Pd4NiIn5 [P4/mmm], (110)-oriented surface, 4.5 Å slab
functional: DFT (PBEsol)
electronic DOS in a window of about ±0.2 eV centered on the Fermi energy: 0.518 states/eV per atom

Hf4SbAs2P [P-6m2], (11-20) surface, 5.6 Å film
functional: r2SCAN+rVV10
electronic DOS in a window of about ±0.2 eV centered on the Fermi energy: 0.376 states/eV per atom